Cs<sub>3</sub>OCl (space group Pnma, no. 62) by MACE-MPA-0 (machine-learned potential) => energy of formation -1.48 eV per atom
CuPt-ordered GaInAs<sub>2</sub> (space group R3m, no. 160) by DFT-PBEsol => energy of formation -0.23 eV per atom
HfZr2MoB8 (space group Pmmm) by DFT-PBEsol => energy of formation -0.90 eV per atom
NbNiSi (space group P42/mmc) by DFT-PBE => energy of formation -0.11 eV per atom